Calculated properties

1. TiCl4 on Si-terminated C54 TiSi2(111) with a preadsorbed hydrogen density of 17.6 × 10¹⁴ atoms/cm², 1.36 nm² surface supercell: rev-vdW-DF2 (remark: the surface itself rearranges; the layer has a lower arrangement that the search missed; the search may have missed a lower arrangement of the layer; may include a further rebuilding of the surface) longest Ti–Cl bond in the adsorbed species 2.21 angstrom